DFT results

Within r2SCAN, MgGe [P4/mmm] is found to have an Ep,mid/Ep,max of the three principal plasma energies of 1, an integrated solar absorptance A_sol of an optically flat surface of 17 %, a daylight transmittance at a film thickness of 10 nm of 57 %, a localized surface plasmon resonance quality factor −ε1/ε2 at 633 nm of 8.12, a spectral reflectance at 633 nm of 69 % and an absolute reflectance anisotropy between polarizations at 633 nm of 84 points.